First-principles data

formula & symmetry & functional & average volume per atom [Å3/atom] \\
\hline
KCu$_2$MoBr$_8$ & P$\bar{1}$, #2 & r2SCAN+U+rVV10 & 29.6 \\
BaYBr4 & C2/c & r2SCAN+rVV10 & 31.2 \\
Fe$_3$Pt$_4$Cu & P4/mmm, #123 & DFT (r2SCAN) & 13.8 \\
Ni8GeP2 & Immm & DFT (r2SCAN) & 10.9 \\
LaNi$_2$Bi$_2$ & P4/nmm, #129 & DFT (r2SCAN) & 22.0 \\
Ta$_2$AuAl$_3$ & P6$_3$/mmc, #194 & DFT (r2SCAN) & 15.8 \\
BiXeF7 & P21/c & r2SCAN+rVV10 & 16.8 \\
NaCr$_5$Se$_8$ & C2/m, #12 & DFT (r2SCAN) & 21.5 \\